## CuMnFeTe4 in P4122
DFT (r2SCAN) results
formation energy from the elements: -0.2 eV atom⁻¹

## Rb2PoI6 in I4/m
r2SCAN+rVV10 results
mean atoms-in-molecules (AIM) basin volume for Rb: 31.8 Å3
mean atoms-in-molecules (AIM) basin volume for Po: 24.0 Å3
mean atoms-in-molecules (AIM) basin volume for I: 51.0 Å3